A (121) slab of Ir4Ru (I4/m) was studied in RPBE, where its adsorption energy of intact N2 (RPBE) equals -0.26 eV.

TlPd2Se3 (P-3m1) (element: Tl) was studied in r2SCAN+rVV10, harmonic, where its 1D u_rms(Tl) at 298 K (r2SCAN) equals 0.134 Å.